Simulation summary

When the reaction O-[C2H6ClSi]* + HfCl4 → O-HfCl3* + [C2H6ClSi]Cl at a full inhibitor layer of dichlorodimethylsilane (bound by SiMe2Cl2 + H* → SiC2H6Cl* + HCl; 3.3 per nm²) on a-HfO₂ with a surface OH coverage of 6.7 per nm² (1.19 nm² periodic slab, gas held at 10 Pa) is calculated with transition-state theory on r2SCAN+rVV10 (remark: not checked against measurements; from a constrained structure, not a true saddle; one patch of a glass that a learned potential made; with estimated vibrations), the log₁₀ of the net reaction rate per surface site (s⁻¹) at 150 °C, side reactions ignored is -21.3, the log₁₀ of the net reaction rate per surface site (s⁻¹) at 250 °C, side reactions ignored is -17.5 and the log₁₀ of the net reaction rate per surface site (s⁻¹) at 350 °C, side reactions ignored is -14.8. When the reaction MoCl5 → MoCl4* + Cl* on clean copper (110) surface (1.08 nm² periodic slab, gas held at 10 Pa) is calculated with transition-state theory on rev-vdW-DF2//r2SCAN+rVV10 (remark: this method missed its lab check on sticking probabilities; the saddle may be that of another motion), the log₁₀ of the net reaction rate per surface site (s⁻¹) at 150 °C, side reactions ignored is 4.2, the log₁₀ of the net reaction rate per surface site (s⁻¹) at 250 °C, side reactions ignored is 4.1, the log₁₀ of the net reaction rate per surface site (s⁻¹) at 350 °C, side reactions ignored is 4.1 and the log₁₀ of the net reaction rate per surface site (s⁻¹) at 450 °C, side reactions ignored is 3.9. We ran transition-state theory on optB88-vdW//r2SCAN+rVV10 on the reaction Hf(MeCp)2Me2 → Hf(MeCp)Me2* + MeCp* (Hf(MeCp)2Me2 = dimethylbis(methylcyclopentadienyl)hafnium) at a full inhibitor layer of aniline (bound by aniline → C6H6N* + ½ H2; 2.7 per nm²) on bare W(110) (1.48 nm² cell, gas at 10 Pa) (remark: not checked against measurements; from a constrained structure, not a true saddle; the final products' energy is unknown; the inhibitors move aside, over an unknown barrier; with estimated vibrations) and found that its log₁₀ of the net reaction rate per surface site (s⁻¹) at 150 °C, side reactions ignored is -61.6, its log₁₀ of the net reaction rate per surface site (s⁻¹) at 250 °C, side reactions ignored is -50.4 and its log₁₀ of the net reaction rate per surface site (s⁻¹) at 350 °C, side reactions ignored is -42.8. We ran transition-state theory on rev-vdW-DF2//r2SCAN+rVV10 on the reaction Ru(tmm)(CO)3 → Ru(tmm)(CO)2* + CO* (Ru(tmm)(CO)3 = tricarbonyl(trimethylenemethane)ruthenium) at a full inhibitor layer of phenylphosphonic acid (bound by PhPO3H2 → PC6H6O3* + ½ H2; 4.5 per nm²), less one molecule per cell, on clean TiN(100) (1.78 nm² periodic slab, gas held at 10 Pa) (remark: not checked against measurements; a higher saddle may lie on the way; from a constrained structure, not a true saddle; with estimated vibrations) and found that its log₁₀ of the net reaction rate per surface site (s⁻¹) at 150 °C, side reactions ignored is -31.4, its log₁₀ of the net reaction rate per surface site (s⁻¹) at 250 °C, side reactions ignored is -25.9 and its log₁₀ of the net reaction rate per surface site (s⁻¹) at 350 °C, side reactions ignored is -22.1. We ran transition-state theory on r2SCAN+rVV10 on the reaction [C6H5O]* + HfCl4 → Cl* + [C6H5O]HfCl3 at a full inhibitor layer of phenol (bound by phenol + OH* → C6H5O* + H2O; 4.1 per nm²) on amorphous SiO2 with 4.1 OH per nm² (1.45 nm² cell, gas at 10 Pa) (remark: not checked against measurements; one patch of a glass that a learned potential made; the slab has a lower form; with estimated vibrations) and found that its log₁₀ of the net reaction rate per surface site (s⁻¹) at 150 °C, side reactions ignored is -22.4, its log₁₀ of the net reaction rate per surface site (s⁻¹) at 250 °C, side reactions ignored is -18.3 and its log₁₀ of the net reaction rate per surface site (s⁻¹) at 350 °C, side reactions ignored is -15.5. When the reaction NiCp2 → C10H9Ni* + H* (by C-H scission; NiCp2 = bis(cyclopentadienyl)nickel) at a full inhibitor layer of (dimethylamino)trimethylsilane (bound by SiMe3(NMe2) → SiC5H14N* + ½ H2; 1.9 per nm²), less one molecule per cell, on clean ruthenium (0001) surface (1.57 nm² periodic slab, gas held at 10 Pa) is calculated with transition-state theory on optB88-vdW//r2SCAN+rVV10 (remark: not checked against measurements; a higher saddle may lie on the way; with estimated vibrations), the log₁₀ of the net reaction rate per surface site (s⁻¹) at 150 °C, side reactions ignored is 0.3, the log₁₀ of the net reaction rate per surface site (s⁻¹) at 250 °C, side reactions ignored is 2.7 and the log₁₀ of the net reaction rate per surface site (s⁻¹) at 350 °C, side reactions ignored is 4.0.